DFT results

Q: What does GGA-PBE give for monoclinic BiVO4 (C2/c)?
A: The ΔE_f is -1.78 eV/atom.

Q: What does HSEsol give for Mg3ZnTe4 (P-43m)?
A: The calculated energy gap is 2.74 eV.

Task: estimate the r2SCAN+rVV10 result for BiInSe2S (Pnma).
Answer: density ρ 6.43 g/cm³ and cohesive energy 3.30 eV/atom

Q: What does r2SCAN meta-GGA give for Y2NiReO6 (P21/c)?
A: The magnetization M is 0.10 Bohr magnetons per atom.